Ge₂Si (#157), neutral Ge-site vacancy (next to 4 Ge), 36-atom supercell by DFT (PBEsol) => calculated energy gap between occupied and unoccupied states 0.000 eV